[r²SCAN] Ta2S [P4/nmm]: magnetic moment per atom = 0.00 μB/atom
[r²SCAN] LaPtCuSn2 [P4/nmm]: atomic volume = 22.2 Å3/atom
[r²SCAN] EuF₃ [P6₃/m, hexagonal] (remark: the magnetic order is undecided): magnetic moment per atom = 1.50 μB/atom
[r²SCAN] MgCl₂O₈ [P2₁/c, monoclinic]: formation energy = -0.53 eV atom⁻¹; vs experiment: formation enthalpy = -135.97 kcal/mol (298 K)
[r²SCAN] SiS2 [Pmna]: formation energy = -0.75 eV atom⁻¹; vs experiment: SiS2 (Ibam): formation enthalpy = -250.6 kJ/mol (298 K)
[PBE] CaAuAs [P63/mmc], (10-11) surface: workfunction = 3.19 eV
[r²SCAN] Hg₂AsCl₂ [C2/m, monoclinic]: magnetic moment per atom = 0.00 μB/atom
[r²SCAN] ThBrF₃ [Pnma, orthorhombic]: high-frequency dielectric constant ε∞ (r2SCAN) = 3.55
[r²SCAN] TlAgPd₂Ra₂ [Cm, monoclinic]: magnetic moment per atom = 0.00 μB/atom
[r²SCAN+rVV10] GeNbS(001) surface [P4/nmm, tetragonal]: workfunction = 4.84 eV
[our DFT code (PBEsol)] GaN: GaN with 1 C, 1 Mg and 1 H added, and 1 Ga and 2 N removed, structure ab5ad5: net change in energy since the start = -1.62 eV
[HSE06] ZnTlBr₃ [P2₁2₁2₁, orthorhombic]: calculated smallest direct band-gap energy Eg,dir = 4.77 eV
[r²SCAN] SnRh₃B [Pm3̄m, cubic]: calculated electronic band gap = 0.00 eV
[r²SCAN] Ga₄Mo₂Zr₃ [P6₃/mcm, hexagonal]: mass per unit volume = 7.95 g/cm^3, decomposition energy ΔEd (compound minus competing phases) = 61 meV per atom, atomisation energy per atom = 4.91 eV atom⁻¹, electronic DOS g(EF) = 0.43 per eV per atom
[r²SCAN+rVV10 with independent particles and HSE06's gap] Zn₂CaAs₂ [P3̄m1, trigonal], gap: HSE06, wavelength: 589, thickness: 500: polarization-dependent absorption edge shift = 0.18 eV, absorption coefficient at 589 nm = 1.76 per μm, maximum theoretical power conversion efficiency (PCE) of a solar absorber layer 500 nm thick = 17.2 %, high-frequency dielectric constant ε∞ in the independent-particle approximation = 10.21
[r²SCAN, of the electrons alone] Li₄TeI₂ [R3̄m, rhombohedral]: optical index n = 1.888, n_max − n_min = 0.018
[r²SCAN+rVV10] ThOI2 [R3m]: sliding energy barrier = 1.08 meV/Å^2
[HSE06] ZnK₃H₅ [I4/mcm, tetragonal]: calculated electronic band gap = 4.81 eV
[r²SCAN] BeY₂BaO₅ [I4/mcm, tetragonal]: formation energy = -3.41 eV atom⁻¹
[r²SCAN+rVV10] MoCrO₆ [C2, monoclinic]: magnetic moment per atom = 0.00 μB/atom
[VASP (PBE, half hole)] H₃CO–Si(O)(O)–Si(O)(O)–NH₂ dimer under +1.5% strain: O 1s XPS peak shift = 0.90 eV, Si 2p core-level shift of the left atom = 3.20 eV
[r²SCAN+rVV10] Pt₃CaSrBa [Cmcm, orthorhombic]: atomic volume = 26.9 Å3/atom
[VASP (RPBE)] +1% strained Pt/Rh(111): d-band center = -2.32 eV, lowest swap energy with the first subsurface layer = 0.29 eV, energy of adsorbed OH above the scaling-relation value = 0.11 eV, ORR overpotential = 0.520 V, hydrogen overpotential = 0.02 V
[VASP (PBEsol)] ordered fcc (L1_2) Cu₃Pt at a degree of Pt richness of 0.9: surface energy (mean) = 1.79 J/m², mean surface stress τ = 1.78 N/m